First-principles data

r2SCAN run on regular O atom (as a self-trapping site) near the interface of amorphous Al2O3 on amorphous InGa3Zn2O8, 0.1 Å into the amorphous InGa3Zn2O8 from interface 1, at a site bonded to 1 Al + 1 Ga, Fermi level at the VBM of amorphous InGa3Zn2O8 (remark: one site in one model; not checked against measurements) finished: formation energy from the neutral site as built (charge 0) = 0.00 eV
HISS run on regular Hf atom (as a self-trapping site) near the interface of HfO2/nitrided SiO2 on Si(001), 0.5 Å into the amorphous SiO2 from interface 3, the second interface of SiO2 with HfO2, at a site bonded to 2 N + 3 O, Fermi level at the VBM of Si (remark: one site in one model; not checked against measurements) finished: formation energy from the neutral site as built (charge 0) = 0.00 eV